Simulation summary

## Si-O hydrolysis aided by F⁻ (aqueous, SiO$_2$ modeled as the cluster SiF$_3$-OSi(OH)$_3$), 3 additional explicit water molecules, 1 M etchant, associative pathway, not the lowest path found
PBE0-D3(BJ)/SMD//B3LYP-D4 results
remark: this method missed its lab check
activation free energy at 25 °C (largest rise from the reactants or any earlier minimum): 68.9 kJ mol⁻¹